With r²SCAN, we obtain for Al6AuCuY2 (space group P4mm) a density of states at the Fermi level with spin-orbit coupling of 0.24 per eV per atom.

With r²SCAN, we obtain for Au5Ga2Sn2 (space group C2/m) a density of states at the Fermi level with spin-orbit coupling of 0.40 per eV per atom.

With r²SCAN, we obtain for TaV2Ga (space group P4/mmm) a density of states at the Fermi level with spin-orbit coupling of 0.32 per eV per atom.

With r²SCAN, we obtain for GdNiSb2 (space group P4/nmm) a density of states at the Fermi level with spin-orbit coupling of 0.55 per eV per atom.

With r²SCAN+rVV10, we obtain for Bi3PtSr3 (space group C2/m) a density of states at the Fermi level with spin-orbit coupling of 0.49 per eV per atom.

Calculations on ScIr2Si (space group Cmcm) with r²SCAN yield a density of states at the Fermi level with spin-orbit coupling of 0.62 per eV per atom and an atomization energy per atom with SOC of 6.28 eV/atom.

Calculations on Cr2MoW (space group Fm-3m) with r²SCAN yield a density of states at the Fermi level with spin-orbit coupling of 0.47 per eV per atom.

Calculations on Ga9Hf2Y (space group P4/mmm) with r²SCAN yield a density of states at the Fermi level with spin-orbit coupling of 0.30 per eV per atom.

Calculations on Ga4IrMg (space group C2/m) with r²SCAN yield a density of states at the Fermi level with spin-orbit coupling of 0.24 per eV per atom.

Calculations on Mn6Rh5Pt (space group Cmmm) with r²SCAN yield a density of states at the Fermi level with spin-orbit coupling of 0.50 per eV per atom and an atomization energy per atom with SOC of 4.70 eV/atom.

Calculations on Hf4Ir7Ga6 (space group Im-3m) with r²SCAN yield a density of states at the Fermi level with spin-orbit coupling of 0.65 per eV per atom.

With r²SCAN, we obtain for Gd3Os (space group Pnma) a density of states at the Fermi level with spin-orbit coupling of 0.69 per eV per atom.